Calculated properties

Calculations on the IrSn₂ (311) surface (Fm3̄m) (9.6 Å film) with r2SCAN yield a mean distance to the closest neighbouring atom of 2.676 Å, a slab thickness between the outermost nuclei of 8.571 Å and a minimum interatomic distance of 2.611 Å. Calculations on Ti₃Au₃Zn₃Al₂Ga (P1̄) with r2SCAN yield a crystal density of 9.352 g/cm^3, a mean distance to the closest neighbouring atom of 2.758 Å, a lattice constant a of 5.567 Å, a unit cell dimension b of 5.598 Å, a unit-cell parameter c of 6.869 Å and an avg. distance from Ga to its 12 NNs of 2.809 Å. Calculations on the KNCO (112̄0) surface (R3m) (12.5 Å film) with HSE06 yield a VBM depth below vacuum of 6.54 eV. With HSE06, we obtain for a Si dopant on a N site (SiN) (site 2 of 6) in In₂GaAl₃N₆ (Pm) (16.7% Si) a theoretical highest occupied to lowest unoccupied eigenvalue gap of 0.000 eV. Calculations on the SrCa₂Pd₂ (100) surface (P4/mbm) (7.9 Å film) with HSE06 yield a theoretical energy band gap of 0.00 eV. With HSE06, we obtain for the Ti₂Pd₃ (110) surface (Cmcm) (8.9 Å film) (remark: doubtful: it includes the strain energy of another functional's geometry) a specific surface energy of 1.85 J/m2. Calculations on the CsNa₂H₃ (010) surface (Immm) (9.5 Å film) with HSE06 yield an EA of 0.65 eV. Calculations on a neutral vacancy on the Se sublattice (VSe) (next to 3 Co and 1 Cu) in CuFeCo₄Se₈ (I4̄m2) (28-atom cell, from the pure elements) with PBEsol (remark: not the ground state) yield a formation energy E_f of 2.41 eV. With HSE06, we obtain for Lu substituting for In in rock-salt InSe (Fm-3m) (1 in 16) (remark: doubtful) a substitution energy E_sub of -3.10 eV. With HISS, we obtain for Sn₇Ge₆Si₃ (Pm) a theoretical highest occupied to lowest unoccupied eigenvalue gap of 0.000 eV. With r2SCAN, we obtain for a Rb dopant on a Cs site (RbCs) in Cs₂WClBr₅ (I4mm) (1 in 8) a density of states within about 0.4 eV of the Fermi energy of 0.851 states/eV per atom. With PBEsol, we obtain for a Br dopant on a Te site (BrTe) in Cs₂PdSeTe (Cm) (1 in 7) a substitution energy E_sub of -0.26 eV.